Computed values

At the optB88-vdW on rev-vdW-DF2 geometries level, an ordered monolayer of the alcohol C8H18O (R-OH → RO* + ½ H2, R = octyl) on bare Rh(111) (4.02 molecules per nm², 1 per cell) (remark: this kind of calculation missed its lab check; such changes were mostly too negative; noisy by about 0.05 eV) shows a ΔWF upon coating of -1.99 eV.